At the r2SCAN level, NbW3 [Cmcm] (in the unit cell of Ta3Nb) shows a mean distance to the closest neighbouring atom of 2.847 angstrom and a mean W-site bond distance (CN = 8) of 2.862 angstrom. At the PBEsol level, MnCaO2 [P4/mmm] (UUDD spin arrangement) shows a mean distance to the closest neighbouring atom of 2.048 angstrom. At the r2SCAN level, In2NSb [R3m] ([0001]–[11-20] shear strain: +1.5%) shows a mean distance to the closest neighbouring atom of 2.350 angstrom, a minimum first-shell coordination distance d_min of Sb of 2.752 angstrom and a longest Sb bond length in the first coordination shell of 2.918 angstrom. At the PBEsol level, CeZnCd [P63/mmc] (on the lattice of CeZnIn) shows a mean distance to the closest neighbouring atom of 2.914 angstrom and a mean Cd-site bond distance (CN = 3) of 2.751 angstrom. At the r2SCAN level, RhIrMoTa [Pmmm] (in the unit cell of WMoIrRh) shows a mean distance to the closest neighbouring atom of 2.746 angstrom and a mean Ta-site bond distance (CN = 12) of 2.749 angstrom. At the PBEsol level, Ni3CoFe4 [P4mm] ((100) in-plane biaxial strain of +3%, no out-of-plane cell relaxation) shows a mean distance to the closest neighbouring atom of 2.437 angstrom, a minimum first-shell coordination distance d_min of Co of 2.437 angstrom and a longest Co bond length in the first coordination shell of 2.573 angstrom. According to PBEsol, Pd4FeSi2 [R-3m] (in the unit cell of FeRh4Si2) has a mean distance to the closest neighbouring atom of 2.434 angstrom and an average first-shell bond length around the Pd site of 2.690 angstrom. According to HSE06, CsHgScF6 [P312] (on the lattice of CsHgGaF6) has a mean distance to the closest neighbouring atom of 2.154 angstrom and a mean Sc-site bond distance (CN = 6) of 2.020 angstrom. At the r2SCAN level, AlMo2N [P6_3/mmc] ((11-20) in-plane biaxial strain of +2%, no out-of-plane cell relaxation) shows a mean distance to the closest neighbouring atom of 2.336 angstrom, a minimum first-shell coordination distance d_min of N of 2.170 angstrom and a longest N bond length in the first coordination shell of 2.190 angstrom. According to r2SCAN, Zr6AgAu [Pm-3] (on the lattice of Ti6AgAu) has a mean distance to the closest neighbouring atom of 2.627 angstrom and a mean Zr-site bond distance (CN = 14) of 2.966 angstrom. At the r2SCAN level, PbSbAsO6 [P312] (in the unit cell of BaSbAsO6) shows a mean distance to the closest neighbouring atom of 1.968 angstrom and a mean Pb-site bond distance (CN = 6) of 2.673 angstrom. At the r2SCAN level, Al5GaP4As2 [Cm] ((001) in-plane biaxial strain of +2%, no out-of-plane cell relaxation) shows a mean distance to the closest neighbouring atom of 2.410 angstrom, a minimum first-shell coordination distance d_min of P of 2.386 angstrom and a longest P bond length in the first coordination shell of 2.435 angstrom. According to HSE06, BiInO4 [Cmcm] (in the unit cell of InVO4) has a mean distance to the closest neighbouring atom of 1.991 angstrom and a mean Bi-site bond distance (CN = 4) of 1.975 angstrom. At the r2SCAN level, a sheet of ordered MoSSe0.5Te0.5 shows a mean distance to the closest neighbouring atom of 2.475 angstrom, a vertical distance between the top and bottom atoms of 3.519 angstrom, a lattice parameter a of 3.309 angstrom, a unit cell dimension b of 5.704 angstrom and a mean Mo-site bond distance (CN = 6) of 2.519 angstrom. According to PBEsol, Au3CuNi2Pt6Ir4 [P1] (in the unit cell of Co4Pt6Ni2CuAu3) has a mean distance to the closest neighbouring atom of 2.593 angstrom and a mean Ir-site bond distance (CN = 12) of 2.646 angstrom. At the HSE06 level, RbCN [R3m] (in the unit cell of KCN) shows a mean distance to the closest neighbouring atom of 1.734 angstrom and a mean Rb-site bond distance (CN = 8) of 3.132 angstrom.